Calculated properties

Task: estimate the LDA result for CsCaSbCl6 (space group P312).
Answer: volume 33.2 Å3/atom

Task: estimate the PBEsol result for orthorhombic NaTaO3 (space group Pnma).
Answer: energy difference ΔE with respect to the Fd-3m phase -98.60 meV per atom

Task: estimate the r²SCAN result for SrMg2Sb2O8 (space group R-3).
Answer: formation enthalpy -2.19 eV atom⁻¹

Q: What does WC give for CsKTeSe (space group P3m1) (-1.2% uniaxial strain along [11-20])?
A: The hole effective mass (harmonic mean over directions) is 1.804 m₀.

Q: What does HSE06 give for PtCo3Ni (space group R3m) (+1.5% uniaxial strain along [010], other dimensions held) (remark: doubtful: the cell isn't fully relaxed)?
A: The magnetization M is 1.57 μB/atom.

Task: estimate the HSE06 result for Cu4ScInAl2S4Se4 (space group C2) (+2% biaxial strain in the (100) plane, other dimensions held).
Answer: calculated bandgap 2.01 eV

Task: estimate the MACE-MPA-0 (machine-learned potential) result for Sr4BaO5 (space group I4/m).
Answer: formation enthalpy -2.79 eV atom⁻¹

Q: What does TM give for Zr2Co2Ni (space group Immm) (+1.6% biaxial strain in the (001) plane)?
A: The electronic density of states near the Fermi level (within about 0.2 eV) is 1.139 states/eV per atom.

Task: estimate the rev-vdW-DF2 result for gray Se (+1.5% uniaxial strain along [11-20]) (remark: without LO-TO splitting).
Answer: top zone-centre optical mode 198 cm^-1
In the lab, unstrained Se (trigonal, P3121) shows a highest zone-centre phonon of 237 cm⁻¹ (A1 mode, Raman scattering).

Q: What does MS0 give for CrMnPt4Al2 (space group P4mm)?
A: The magnetization M is 0.00 μB/atom.

Task: estimate the MACE-MPA-0 (machine-learned potential) result for FeMoCo16 (space group C2/m).
Answer: formation enthalpy 0.05 eV atom⁻¹

Task: estimate the r²SCAN result for K2SnAs2 (space group Ibam) (+1.6% uniaxial strain along [010]) (remark: doubtful).
Answer: hole effective mass (harmonic mean over directions) 1.450 m₀

Q: What does LDA give for ordered W0.25Mo0.75Se2 (space group P-6m2)?
A: The hole effective mass (harmonic mean over directions) is 1.073 m₀.

Q: What does HSE06 give for MgScAlTe4 (space group I-4) (+0.5% uniaxial strain along [110]) (remark: doubtful)?
A: The hole effective mass (harmonic mean over directions) is 0.926 m₀.

Task: estimate the r²SCAN result for SiO2 (space group P6222) (-1.2% uniaxial strain along [0001]).
Answer: strain-induced change in total energy 0.642 meV per atom and σ_uniaxial (tensile > 0) -1.241 GPa

Task: estimate the PBEsol result for Na2BePbP2 (space group P3m1).
Answer: c33 50.45 GPa, c44 5.45 GPa and VRH Poisson's ratio 0.295

Task: estimate the PBEsol result for HfNb3Co8Al4 (space group Pm-3m).
Answer: unit cell dimension a 5.906 Å, theoretical density 8.357 g/cm³ and mean NN distance 2.536 Å

Task: estimate the HSE06 result for MnOs4Co2Pd (space group I4/mmm) (remark: doubtful: the cell isn't fully relaxed).
Answer: volume 13.6 Å3/atom

Q: What does SevenNet-l3i5 (machine-learned potential) give for AcAuTeO6 (space group P312) (remark: without LO-TO splitting)?
A: The top zone-centre optical mode is 624 cm^-1.

Q: What does PBEsol give for PtAu2AgIn2 (space group R3m) (at 4.5 GPa)?
A: The electronic density of states near the Fermi level (within about 0.2 eV) is 0.379 states/eV per atom.

Q: What does r²SCAN give for In3S4 (space group Cmmm)?
A: The longest S–X distance (X = first-shell neighbor) is 2.733 Å.

Task: estimate the HSE06+D3(BJ) result for Ga7AlTe2Se6 (space group P3m1) (-1% uniaxial strain along [1-100]).
Answer: calculated E_g (direct) 1.699 eV

Q: What does rev-vdW-DF2 give for Ag2PtF6 (space group P-3m1) (on the lattice of K2PtF6)?
A: The calculated bandgap is 1.89 eV.

Task: estimate the HISS result for CaInSn (space group P63/mmc) (at 1 GPa).
Answer: calculated bandgap 0.00 eV